{"compound": "unsupported (101) slab of rutile GeO₂ (space group P42/mnm) containing 6 cation layers", "system": "2×1 cell, with 2 NH3 taken up on each face per 46 Å² cell", "method": "r2SCAN+rVV10", "remark": "not checked against measurements", "mean effective coordination number CN_eff for cation plane 1 from the top surface and its counterpart from the bottom surface": 5.2, "mean effective coordination number CN_eff for cation plane 2 from the top surface and its counterpart from the bottom surface": 6.0, "mean effective coordination number CN_eff for cation plane 3 from the top surface and its counterpart from the bottom surface": 6.0}